First-principles data

compound, symmetry, system, theory, remark, surface energy γ [J/m^2]
löllingite (FeAs2), -, "(100) face, 10.5 Å film", LDA, doubtful: it includes the strain energy of another functional's geometry, 2.47
AlNiRuTa, No. 99, "(110) face, 8.6 Å film", PBEsol, doubtful: it includes the strain energy of another functional's geometry, 2.16
AlSb, No. 216, "(110) face, 8.7 Å film", LAK, -, 0.66
Ir3Pt, P63/mmc, "(0001) surface, 9.0 Å film", LDA, doubtful: it includes the strain energy of another functional's geometry, 2.37
ordered Sc0.5In0.5N, No. 123, "(110) face, 9.1 Å film", PBEsol, -, 1.04
Mo2WNbTa2, No. 35, "(010) face, 9.2 Å film", r2SCAN+D3(BJ), doubtful: it includes the strain energy of another functional's geometry, 3.20
ordered CdSe0.5Te0.5, No. 156, "(11-20) face, 8.9 Å film", LDA, doubtful: it includes the strain energy of another functional's geometry, 0.31
ordered SnSe0.5Te0.5, No. 166, "(11-20) face, 10.8 Å film", PBE, doubtful: it includes the strain energy of another functional's geometry, 0.31